Computed values

Calculations on WC-type ZrS with r2SCAN+rVV10 yield a formation energy per atom of -1.9 eV/atom.